Calculations on cubic Gd₂O₃(110) grown on cubic MgSe₂(110) with r2SCAN+rVV10 yield a work of separation of 1.09 J m-2, a closest atomic contact across the interface of 1.92 Å and an interface dipole potential step ΔV of -2.09 eV.